Calculated properties

| formula | space group | method | result |
|---|---|---|---|
| osmium diselenide (OsSe2) | Pa-3, cubic | r2SCAN meta-GGA | root-mean-square displacement of Os along one axis at 298 K 0.048 Å; root-mean-square displacement of Se along one axis at 298 K 0.054 Å |
| ordered NiGe0.5Si0.5 | P21/m, monoclinic | r2SCAN meta-GGA | root-mean-square displacement of Ni along one axis at 298 K 0.071 Å; root-mean-square displacement of Ge along one axis at 298 K 0.072 Å; root-mean-square displacement of Si along one axis at 298 K 0.072 Å |